CeNp3O8 in No. 65 by DFT (r2SCAN) → effective density of valence states at 300 K 2e+20 per cm³, distance to the next valence band of its spin 0.02 eV, distance to the valence top of the other spin 2.11 eV
Ti4Ni3Cu in P2 by DFT (r2SCAN) → magnetisation 0.072 T, spin polarisation at Fermi level 8 %